BuSH adsorbed on bare CoSi2(111), ending in a Si-Co-Si trilayer, intact molecule, surface coverage 0.91 nm^-2; vdW-DF2; shortest bond from adsorbate S to surface Co: 2.41 Å